Calculations on a P-for-S substitution (P_S) in scandium(III) sulfide [C2/m] (crystallographic position 8j, x/a = 0.25, y/b = 0.34, z/c = 0.76) with hybrid DFT (HSE06) yield a transition level above valence band (0/-1) of 0.81 eV and a transition level below conduction band (0/-1) of 1.11 eV.

Calculations on interstitial Ti in CuTiPSe5 [P-1] with hybrid DFT (HSE06) yield a transition level above valence band (+3/+2) of 0.13 eV and a transition level below conduction band (+3/+2) of 0.81 eV.

With r2SCAN with HSE06 band edges, we obtain for a Ge vacancy (V_Ge) in Y₄GeO₈ [Pnma] a transition level above valence band (+2/+1) of 0.54 eV, a transition level below conduction band (+2/+1) of 4.46 eV, a transition level above valence band (+1/0) of 0.81 eV, a transition level below conduction band (+1/0) of 4.20 eV, a transition level above valence band (0/-2) of 1.59 eV and a transition level below conduction band (0/-2) of 3.41 eV.

With hybrid DFT (HSE06), we obtain for C on As's site in Ba13Sn8Si6As22 [I-42m] (site 8g at 0.19 0 0.5) (remark: further charges may be stable) a transition level above valence band (0/-1) of 0.14 eV and a transition level below conduction band (0/-1) of 1.04 eV.